DFT results

Q: What does r2SCAN give for MoW₃Si₈ (Cmmm, #65)?
A: The volume is 13 Å3/atom.

Task: estimate the r2SCAN result for Al2AsSb (R3m).
Answer: CBM effective mass 0.13 m₀

Q: What does PBEsol give for NiIrGeSi (Pmn2₁, #31)?
A: The unit-cell parameter a is 3.507 angstrom, the cell parameter along the b axis is 5.297 angstrom, the unit-cell edge length c is 5.934 angstrom, the ρ_calc is 10.59 g/cm³, the mean distance to the closest neighbouring atom is 2.382 angstrom and the distance from germanium to the closest atom in its first coordination shell is 2.404 angstrom.

Experiment gives unstrained SiO2 (amorphous, quartz glass) a static permittivity of 3.8.
Q: What does PBEsol give for SiO₂ (silicon dioxide) (Fddd, #70) (biaxially strained by +1% in the (001) plane, cell otherwise fixed)?
A: The low-frequency dielectric constant is 4.

Q: What does LDA give for InKTe₂ (I4/mcm, #140)?
A: The hole eff. mass (directional harmonic avg.) is 0.528 m₀.

Task: estimate the GW (G0W0@PBEsol) result for GaInCu₂O₄ (P-3m1, #164).
Answer: calculated bandgap energy 1.4 eV

Task: estimate the HSE06@PBE result for Al₃InN₄ (P3m1, #156) (ε_biax = -0.5% in the (0001) plane).
Answer: calculated bandgap energy 2.5 eV

Task: estimate the PBE result for Al₃As₂PO₁₂ (C2, #5).
Answer: CBM effective mass 0.65 m₀

Q: What does AM05 give for Ni₂ThGe₂ (I4/mmm, #139) (ε_biax = +0.75% in the (001) plane)?
A: The D(E) averaged from about 0.2 eV below to about 0.2 eV above EF is 0.538 states/eV per atom, the strain energy is 1.366 meV/atom and the mean in-plane stress (negative in compression) is 1.720 GPa.

Q: What does MACE-MPA-0 (machine-learned potential) give for NiCo₂Ge₆ (P-3m1, #164)?
A: The volume is 15 Å3/atom.

Task: estimate the r2SCAN result for ZrHfPb₂O₆ (P4/mmm, #123).
Answer: calculated bandgap energy 2.9 eV

Q: What does PBEsol give for B2 NiMn (at the lattice parameters of MnZn)?
A: The mean distance to the closest neighbouring atom is 2.547 angstrom and the mean distance d_avg of the 8 nearest atoms from the Ni site is 2.547 angstrom.

Task: estimate the PBE result for ScAlN2 (R-3m) (-1% biaxial strain in the (11-20) plane).
Answer: frequency of the lowest Γ-point optical mode (negative values denote imaginary frequencies) 212.3 cm-1

Q: What does PET-OMat-S (machine-learned potential) give for W2TeO9 (P4/mmm)?
A: The Voigt–Reuss–Hill shear modulus is 130.0 GPa, the Young's modulus E in the Hill approximation is 317.4 GPa, the second-order elastic constant C11 is 567.0 GPa, the second-order elastic constant C12 is 10.25 GPa, the second-order elastic constant C13 is -1.46 GPa and the second-order elastic constant C33 is 554.5 GPa.

As measured, Rh (Fm-3m) has a = 3.8 Å (fcc) and a density of 12.42 g/cm³ (initial density of shock-test samples).
Task: estimate the r2SCAN result for Rh (Fm-3m).
Answer: unit-cell parameter a 3.805 angstrom, ρ_calc 12.41 g/cm³ and mean distance to the closest neighbouring atom 2.690 angstrom

In experiments on SnO2 (cassiterite, P42/mnm), the density is 6.9 g/cm³ (specific gravity).
Q: What does PBE give for SnO₂ (stannic oxide) (P3₂21, #154)?
A: The ρ_calc is 4.554 g/cm³, the mean distance to the closest neighbouring atom is 1.974 angstrom, the unit-cell parameter a is 5.457 angstrom, the unit-cell edge length c is 6.391 angstrom and the mean distance d_avg of the 4 nearest atoms from the Sn site is 1.978 angstrom.